Computed values

| Crystal | Space group | System | Functional | Remark | Defect formation energy [eV] |
|---|---|---|---|---|---|
| ordered AlAs₀.₈₇₅Sb₀.₁₂₅ | Pm | Sb(As)[0] (site 6 of 7), 32-atom cell, from the pure elements | DFT (PBEsol) | - | 0.83 |
| BiSb₃Se₃Te₃ | Pm | Biᵢ[0], 40-atom cell, from the pure elements | rev-vdW-DF2 | doubtful: it includes the strain energy of another functional's geometry | 2.46 |